{"compound": "hexagonal LaCuGe", "space_group": "P-6m2", "system": "+1.5% biaxial strain in the (0001) plane", "method": "r2SCAN", "electronic DOS in a window of about ±0.2 eV centered on the Fermi energy [states/eV per atom]": 0.491, "Fermi-surface average of vF [10⁵ m/s]": 2.568, "strain energy [meV per atom]": 6.027, "average in-plane stress (σxx + σyy)/2 (tensile > 0) [GPa]": 2.853}
{"compound": "monoclinic NbAu6Ag", "space_group": "C2/m", "system": "-1.2% uniaxial strain along [001]", "method": "WC", "electronic DOS in a window of about ±0.2 eV centered on the Fermi energy [states/eV per atom]": 0.458}
{"compound": "tetragonal Sr2Zn4Ga3Sn", "space_group": "P-4m2", "method": "PBEsol", "electronic DOS in a window of about ±0.2 eV centered on the Fermi energy [states/eV per atom]": 0.348}
{"compound": "orthorhombic FePdNi3", "space_group": "Cmcm", "method": "SOGGA", "electronic DOS in a window of about ±0.2 eV centered on the Fermi energy [states/eV per atom]": 0.948, "spin polarisation near the Fermi level [%]": -64.13, "maximum atom-resolved spin moment [Bohr magnetons]": 2.876}
{"compound": "NbCoSe2", "space_group": "P-4m2", "method": "vdW-DF-cx", "electronic DOS in a window of about ±0.2 eV centered on the Fermi energy [states/eV per atom]": 0.758, "Fermi-surface average of vF [10⁵ m/s]": 1.626, "spin polarisation near the Fermi level [%]": -1.55, "maximum atom-resolved spin moment [Bohr magnetons]": 0.305}
{"compound": "tetragonal Ta2Co", "space_group": "I4/mcm", "method": "PBEsol", "electronic DOS in a window of about ±0.2 eV centered on the Fermi energy [states/eV per atom]": 0.830, "isotropic shear modulus μ (Hill approximation) [GPa]": 84.80, "E_Hill [GPa]": 227.6, "second-order elastic constant C11 [GPa]": 369.9, "second-order elastic constant C12 [GPa]": 194.6, "second-order elastic constant C13 [GPa]": 158.7}
{"compound": "monoclinic Mn2Pd3Ni", "space_group": "C2/m", "system": "-2.4% uniaxial strain along [010]", "method": "AM05", "electronic DOS in a window of about ±0.2 eV centered on the Fermi energy [states/eV per atom]": 0.692, "spin polarisation near the Fermi level [%]": -29.92, "maximum atom-resolved spin moment [Bohr magnetons]": 3.920}
{"compound": "rhombohedral Mg2PtGaO6", "space_group": "R3", "method": "optB86b-vdW", "electronic DOS in a window of about ±0.2 eV centered on the Fermi energy [states/eV per atom]": 0.514}